Calculated properties

1. (0001)-oriented wurtzite-type Zn₀.₆₇Mg₀.₃₃O between Ti-terminated TiB₂(0001) electrodes at zero bias, 8 cation planes thick, ordered alloy with zigzag chains of the rarer cation, AlB2-type TiB2 strained to fit the film, single domain, at the interface that the polarization points away from: r²SCAN+rVV10 (remark: not checked against measurements; the electrode is strained by up to 7.3%; an interface reacted) interfacial Mg–Ti contact density (Mg in the film, Ti in the electrode) 11.0 per nm², minimum Mg(film)–Ti(electrode) interatomic distance d_min 2.98 Å, interatomic distance averaged over Mg(film)···Ti(electrode) contacts 2.98 Å